Simulation summary

* MgSc₂Ru₄Al [P4/mmm, no. 123]: WC N(E) within ~0.4 eV of EF 0.995 states/eV per atom
* TiPt₂Al₄ [R-3m, no. 166]: DFT (PBEsol) N(E) within ~0.2 eV of EF 0.584 states/eV per atom, near-EF spin polarization 53.48 %, G_VRH 68.27 GPa, E_Hill 178.6 GPa, C11 267.4 GPa, C12 124.2 GPa
* Cu₂Bi₅O₁₂ [C2/m, no. 12]: DFT-LDA N(E) within ~0.4 eV of EF 0.622 states/eV per atom, highest spin moment of any atom 0.000 μ_B
* Ta₅Te₂, nanosheet: DFT-LDA N(E) within ~0.4 eV of EF 0.739 states/eV per atom
* Ga3AlBAs5 [Imm2]: sX-LDA calculated direct band gap 0.966 eV
* FePd3Cu [Cmcm], (100) surface, 5.8 Å film: hybrid DFT (HSE06) vacuum work function 4.62 eV
* Cr3Ta2NbC6 [P3m1], P substituting for C (site 5 of 6), 1 in 24: PBEsol+DMFT largest local d moment surviving at long times in the paramagnet 1.204 μ_B, largest instantaneous d-electron local moment 2.178 μ_B
* CsPbIrH₆ [P3m1, no. 156], neutral Cs vacancy (V_Cs), supercell of 72 atoms: DFT (PBEsol) cell spin magnetic moment 0.999 μ_B, highest spin moment of any atom 0.099 μ_B
* RuPtP, (110)-oriented film, around 8 angstroms thick, outermost platinum swapped out for nickel: DFT (PBEsol) vacuum work function 4.74 eV
* LaRhPdGa₂ [I-4m2, no. 119]: DFT (r2SCAN) N(E) within ~0.4 eV of EF 0.593 states/eV per atom
* Ba2ZnO3 [C2/c], B dopant on a Zn site, 1 out of 4: DFT (r2SCAN) cell spin magnetic moment 0.997 μ_B, highest spin moment of any atom 0.073 μ_B
* VIr₂Se₆ [C2/m, no. 12]: DFT (r2SCAN) average volume per atom 19.7 Å³/atom
* Rh₃Sn(111) slab [Pm-3m, no. 221], d_slab = 11.3 Å: rev-vdW-DF2 (remark: doubtful: it includes the strain energy of another functional's geometry) surface formation energy 1.61 J/m²
* LaRhAgGa₂ [P4/nmm, no. 129]: DFT (r2SCAN) unit cell dimension a 4.359 angstrom, c-axis length 10.55 angstrom, ρ_calc 8.102 g cm⁻³, ⟨dNN⟩ 2.699 angstrom, minimum atomic pair distance r_min 2.475 angstrom
* Sc5RhAu4 [P4/mmm]: hybrid DFT (HSE06) calculated electronic band gap 0.00 eV
* Rh4Ni3Ge [I4/mmm], (100) surface, 7.6 Å film: vdW-DF-C09 magnetic moment 0.18 μ_B/atom